compound, space group, case, functional, workfunction [eV]
TiV4Cr(010) surface, "C2/m, No. 12", d_slab = 6.2 Å, HSE06 hybrid DFT, 4.84
YPt5Al2(100) surface, "I4/mmm, No. 139", d_slab = 10.2 Å, r2SCAN meta-GGA, 4.54
TaNi2P2, -, "(11-20)-oriented film, film thickness ~15 Å, plane indexed on the ordered lattice, Co replacing the outermost Ni atoms", vdW-DF-C09, 4.74
Hf5In(10-10) surface, "P-62m, No. 189", d_slab = 9.4 Å, HSE06 hybrid DFT, 3.09
In5P2Sb3, Immm, "(010) surface, 8.7 Å film", DFT (PBEsol), 4.55
Nb2CuC(11-20) surface, "P6_3/mmc, No. 194", d_slab = 4.7 Å, r2SCAN meta-GGA, 3.64
VSn2S2Se4, "Cm, No. 8", "isolated sheet, N = 2 layers", r2SCAN+D3(BJ), 5.86
Sc4Rh2Ga, R-3m, "(0001) surface, 21.8 Å film", HISS, 2.75